Calculated properties

monoclinic YZn12 (C2/m, No. 12), Ga(Zn) (site 3 of 3), 1 in 24 | HISS | average DOS within approximately ±0.4 eV of the Fermi level 0.177 states/eV per atom
Ni4AgAuSn8 (C2/m) | r2SCAN meta-GGA | average distance from Au to its 8 nearest neighbors 2.825 Å | average distance from Ag to its 8 nearest neighbors 2.833 Å